Calculated properties

Cs<sub>2</sub>AsS<sub>5</sub> (space group P-1) by r2SCAN+rVV10 shifted to the HSE06 gap -> E<sub>onset</sub> (direct absorption, α = 1/μm) 3.02 eV, calculated absorption onset relative to the band gap 0.17 eV, E<sub>onset</sub> (direct absorption, α = 10/μm) 3.32 eV, absorption coefficient at 589 nm from direct transitions 0.00 per μm, limiting efficiency of a 0.5-micrometre-thick solar cell based on the direct absorption spectrum 4.1 %
Tl<sub>2</sub>SrV<sub>2</sub>O<sub>7</sub> (space group R32) by r2SCAN shifted to the HSE06 gap -> E<sub>onset</sub> (direct absorption, α = 1/μm) 3.93 eV, calculated absorption onset relative to the band gap 0.51 eV, E<sub>onset</sub> (direct absorption, α = 10/μm) 4.24 eV, absorption coefficient at 589 nm from direct transitions 0.00 per μm, limiting efficiency of a 0.5-micrometre-thick solar cell based on the direct absorption spectrum 0.3 %
C7H14CdN2O11P2 (space group P-1) by r2SCAN+rVV10 shifted to the HSE06 gap -> E<sub>onset</sub> (direct absorption, α = 1/μm) 3.76 eV, calculated absorption onset relative to the band gap 0.01 eV, E<sub>onset</sub> (direct absorption, α = 10/μm) 3.81 eV, absorption coefficient at 589 nm from direct transitions 0.00 per μm, limiting efficiency of a 0.5-micrometre-thick solar cell based on the direct absorption spectrum 0.4 %
CsMnPO3F3 (space group P21) by r2SCAN+U shifted to the HSE06 gap -> E<sub>onset</sub> (direct absorption, α = 1/μm) 3.89 eV, calculated absorption onset relative to the band gap 0.02 eV, E<sub>onset</sub> (direct absorption, α = 10/μm) 4.01 eV, absorption coefficient at 589 nm from direct transitions 0.00 per μm, limiting efficiency of a 0.5-micrometre-thick solar cell based on the direct absorption spectrum 0.1 %
TlSrTaS4 (space group P21/m) by r2SCAN+rVV10 shifted to the HSE06 gap -> E<sub>onset</sub> (direct absorption, α = 1/μm) 3.72 eV, calculated absorption onset relative to the band gap 0.37 eV, E<sub>onset</sub> (direct absorption, α = 10/μm) 3.80 eV, absorption coefficient at 589 nm from direct transitions 0.00 per μm, limiting efficiency of a 0.5-micrometre-thick solar cell based on the direct absorption spectrum 0.5 %
SrPd(PO<sub>4</sub>)<sub>2</sub> (space group C2/c) by r2SCAN shifted to the HSE06 gap -> E<sub>onset</sub> (direct absorption, α = 1/μm) 3.08 eV, calculated absorption onset relative to the band gap 0.49 eV, E<sub>onset</sub> (direct absorption, α = 10/μm) 3.63 eV, absorption coefficient at 589 nm from direct transitions 0.00 per μm, limiting efficiency of a 0.5-micrometre-thick solar cell based on the direct absorption spectrum 3.1 %
C14H12CoN8 (space group P-1) by r2SCAN+rVV10 shifted to the HSE06 gap -> E<sub>onset</sub> (direct absorption, α = 1/μm) 3.10 eV, calculated absorption onset relative to the band gap 0.16 eV, E<sub>onset</sub> (direct absorption, α = 10/μm) 3.98 eV, absorption coefficient at 589 nm from direct transitions 0.00 per μm, limiting efficiency of a 0.5-micrometre-thick solar cell based on the direct absorption spectrum 2.8 %
CuGa<sub>2</sub>(SeO<sub>3</sub>)<sub>4</sub> (space group P2<sub>1</sub>/c) by r2SCAN+rVV10 shifted to the HSE06 gap -> E<sub>onset</sub> (direct absorption, α = 1/μm) 4.18 eV, calculated absorption onset relative to the band gap 0.18 eV, E<sub>onset</sub> (direct absorption, α = 10/μm) 6.51 eV, absorption coefficient at 589 nm from direct transitions 0.00 per μm, limiting efficiency of a 0.5-micrometre-thick solar cell based on the direct absorption spectrum 0.0 %
NaSnBrCl<sub>2</sub> (space group P2<sub>1</sub>/m) by r2SCAN+rVV10 shifted to the HSE06 gap -> E<sub>onset</sub> (direct absorption, α = 1/μm) 3.53 eV, calculated absorption onset relative to the band gap 0.21 eV, E<sub>onset</sub> (direct absorption, α = 10/μm) 3.86 eV, absorption coefficient at 589 nm from direct transitions 0.00 per μm, limiting efficiency of a 0.5-micrometre-thick solar cell based on the direct absorption spectrum 1.1 %
Bi<sub>2</sub>MgTiO<sub>6</sub> (space group P1) by r2SCAN shifted to the HSE06 gap -> E<sub>onset</sub> (direct absorption, α = 1/μm) 4.39 eV, calculated absorption onset relative to the band gap 1.05 eV, E<sub>onset</sub> (direct absorption, α = 10/μm) 4.66 eV, absorption coefficient at 589 nm from direct transitions 0.00 per μm, limiting efficiency of a 0.5-micrometre-thick solar cell based on the direct absorption spectrum 0.0 %
BaNb<sub>2</sub>O<sub>6</sub> (space group C2/m) by r2SCAN shifted to the HSE06 gap -> E<sub>onset</sub> (direct absorption, α = 1/μm) 5.46 eV, calculated absorption onset relative to the band gap 0.46 eV, E<sub>onset</sub> (direct absorption, α = 10/μm) 5.91 eV, absorption coefficient at 589 nm from direct transitions 0.00 per μm, limiting efficiency of a 0.5-micrometre-thick solar cell based on the direct absorption spectrum 0.0 %
Cu(NH<sub>3</sub>)<sub>2</sub>CO<sub>3</sub> (space group P2<sub>1</sub>/c) by r2SCAN+rVV10 shifted to the HSE06 gap -> E<sub>onset</sub> (direct absorption, α = 1/μm) 3.89 eV, calculated absorption onset relative to the band gap 0.00 eV, E<sub>onset</sub> (direct absorption, α = 10/μm) 4.98 eV, absorption coefficient at 589 nm from direct transitions 0.00 per μm, limiting efficiency of a 0.5-micrometre-thick solar cell based on the direct absorption spectrum 0.1 %
PbTiO3 (space group P21/m) by r2SCAN+rVV10 shifted to the HSE06 gap -> E<sub>onset</sub> (direct absorption, α = 1/μm) 4.33 eV, E<sub>onset</sub> (direct absorption, α = 10/μm) 4.42 eV, absorption coefficient at 589 nm from direct transitions 0.00 per μm
calciotantite (CaTa<sub>4</sub>O<sub>11</sub>) by r2SCAN shifted to the HSE06 gap -> E<sub>onset</sub> (direct absorption, α = 1/μm) 5.23 eV, calculated absorption onset relative to the band gap 0.08 eV, E<sub>onset</sub> (direct absorption, α = 10/μm) 5.42 eV, absorption coefficient at 589 nm from direct transitions 0.00 per μm, limiting efficiency of a 0.5-micrometre-thick solar cell based on the direct absorption spectrum 0.0 %
Sr<sub>3</sub>PrRhO<sub>6</sub> (space group R-3c) by r2SCAN shifted to the HSE06 gap (remark: 4f levels left out) -> E<sub>onset</sub> (direct absorption, α = 1/μm) 3.92 eV, calculated absorption onset relative to the band gap 0.12 eV, E<sub>onset</sub> (direct absorption, α = 10/μm) 4.19 eV, absorption coefficient at 589 nm from direct transitions 0.00 per μm, limiting efficiency of a 0.5-micrometre-thick solar cell based on the direct absorption spectrum 0.1 %
FrClF<sub>4</sub> (space group Immm) by r2SCAN shifted to the HSE06 gap -> E<sub>onset</sub> (direct absorption, α = 1/μm) 5.84 eV, calculated absorption onset relative to the band gap 0.31 eV, E<sub>onset</sub> (direct absorption, α = 10/μm) 6.45 eV, absorption coefficient at 589 nm from direct transitions 0.00 per μm, limiting efficiency of a 0.5-micrometre-thick solar cell based on the direct absorption spectrum 0.0 %
K<sub>2</sub>PbBe<sub>2</sub>F<sub>8</sub> (space group R-3m) by r2SCAN shifted to the HSE06 gap -> E<sub>onset</sub> (direct absorption, α = 1/μm) 7.22 eV, calculated absorption onset relative to the band gap 0.10 eV, E<sub>onset</sub> (direct absorption, α = 10/μm) 7.24 eV, absorption coefficient at 589 nm from direct transitions 0.00 per μm, limiting efficiency of a 0.5-micrometre-thick solar cell based on the direct absorption spectrum 0.0 %
BaMgVF<sub>7</sub> (space group P2<sub>1</sub>/c) by r2SCAN+U shifted to the HSE06 gap -> E<sub>onset</sub> (direct absorption, α = 1/μm) 6.48 eV, calculated absorption onset relative to the band gap 2.82 eV, E<sub>onset</sub> (direct absorption, α = 10/μm) 7.68 eV, absorption coefficient at 589 nm from direct transitions 0.00 per μm, limiting efficiency of a 0.5-micrometre-thick solar cell based on the direct absorption spectrum 0.1 %
ZnMn<sub>11</sub>O<sub>16</sub> (space group C222) by r2SCAN+U shifted to the HSE06 gap -> E<sub>onset</sub> (direct absorption, α = 1/μm) 2.80 eV, calculated absorption onset relative to the band gap 0.06 eV, E<sub>onset</sub> (direct absorption, α = 10/μm) 3.48 eV, absorption coefficient at 589 nm from direct transitions 0.00 per μm, limiting efficiency of a 0.5-micrometre-thick solar cell based on the direct absorption spectrum 6.9 %
K2TlVCl6 (space group P-1) by r2SCAN+U+rVV10 shifted to the HSE06 gap -> E<sub>onset</sub> (direct absorption, α = 1/μm) 2.90 eV, calculated absorption onset relative to the band gap 0.13 eV, E<sub>onset</sub> (direct absorption, α = 10/μm) 4.45 eV, absorption coefficient at 589 nm from direct transitions 0.00 per μm, limiting efficiency of a 0.5-micrometre-thick solar cell based on the direct absorption spectrum 4.3 %
KGaAl2Br8 (space group R-3) by r2SCAN+rVV10 shifted to the HSE06 gap -> E<sub>onset</sub> (direct absorption, α = 1/μm) 4.79 eV, calculated absorption onset relative to the band gap 0.18 eV, E<sub>onset</sub> (direct absorption, α = 10/μm) 4.98 eV, absorption coefficient at 589 nm from direct transitions 0.00 per μm, limiting efficiency of a 0.5-micrometre-thick solar cell based on the direct absorption spectrum 0.0 %
zeolite ABW-type LiZnAsO<sub>4</sub>·H<sub>2</sub>O by r2SCAN shifted to the HSE06 gap -> E<sub>onset</sub> (direct absorption, α = 1/μm) 5.73 eV, calculated absorption onset relative to the band gap 0.38 eV, E<sub>onset</sub> (direct absorption, α = 10/μm) 6.17 eV, absorption coefficient at 589 nm from direct transitions 0.00 per μm, limiting efficiency of a 0.5-micrometre-thick solar cell based on the direct absorption spectrum 0.0 %
Li6ZnO4 (space group P42/nmc) by r2SCAN shifted to the HSE06 gap -> E<sub>onset</sub> (direct absorption, α = 1/μm) 5.54 eV, calculated absorption onset relative to the band gap 0.04 eV, E<sub>onset</sub> (direct absorption, α = 10/μm) 5.91 eV, absorption coefficient at 589 nm from direct transitions 0.00 per μm, limiting efficiency of a 0.5-micrometre-thick solar cell based on the direct absorption spectrum 0.0 %
RbKTiCl<sub>6</sub> (space group P312) by r2SCAN+rVV10 shifted to the HSE06 gap -> E<sub>onset</sub> (direct absorption, α = 1/μm) 3.70 eV, calculated absorption onset relative to the band gap 0.02 eV, E<sub>onset</sub> (direct absorption, α = 10/μm) 3.73 eV, absorption coefficient at 589 nm from direct transitions 0.00 per μm, limiting efficiency of a 0.5-micrometre-thick solar cell based on the direct absorption spectrum 0.5 %